Simulation summary

According to LDA, cubic GaZnMn6N2 (space group Fm-3m, No. 225) has an electronic density of states near the Fermi level (within about 0.2 eV) of 0.923 states/eV per atom, a spin polarisation of the electronic states near the Fermi level of -10.85 % and a largest atomic spin magnetic moment of 0.951 μ_B. At the PBE level, Mn2SbPb (space group P-6m2) (-1% biaxial strain in the (0001) plane) shows an electronic density of states near the Fermi level (within about 0.2 eV) of 0.540 states/eV per atom, a Fermi-surface average of vF of 4.869 10⁵ m/s, a spin polarisation of the electronic states near the Fermi level of -14.54 %, a largest atomic spin magnetic moment of 3.297 μ_B, a strain energy of 1.521 meV atom⁻¹ and an average of the two in-plane principal stresses (tension taken as positive) of -1.024 GPa. At the AM05 level, hexagonal NiPd (space group P-6m2, No. 187) (-0.75% biaxial strain in the (10-10) plane) shows an electronic density of states near the Fermi level (within about 0.2 eV) of 1.915 states/eV per atom, a Fermi-surface average of vF of 2.054 10⁵ m/s, a spin polarisation of the electronic states near the Fermi level of -81.75 %, a largest atomic spin magnetic moment of 0.813 μ_B, a strain energy of 1.307 meV atom⁻¹ and an average of the two in-plane principal stresses (tension taken as positive) of -2.274 GPa. At the PBEsol+SOC level, BaFe2P2 (space group I4/mmm) shows an electronic density of states near the Fermi level (within about 0.2 eV) of 0.513 states/eV per atom. At the optB88-vdW level, hexagonal Nb4TaC5 (space group P-6m2, No. 187) (on the lattice of TaNb4N5) shows an electronic density of states near the Fermi level (within about 0.2 eV) of 0.734 states/eV per atom. According to r²SCAN+SOC, a nanosheet of ReWS3Te has an electronic density of states near the Fermi level (within about 0.2 eV) of 0.500 states/eV per atom. According to PBE+D3(BJ), trigonal Hf2SSe2Te (space group P3m1, No. 156) (at 0.5 GPa) has an electronic density of states near the Fermi level (within about 0.2 eV) of 0.200 states/eV per atom. According to PBE, monoclinic AlNb4N5 (space group C2/m, No. 12) (-3% biaxial strain in the (100) plane, other dimensions held) has an electronic density of states near the Fermi level (within about 0.2 eV) of 0.332 states/eV per atom, a strain energy of 38.53 meV atom⁻¹ and an average of the two in-plane principal stresses (tension taken as positive) of -21.78 GPa.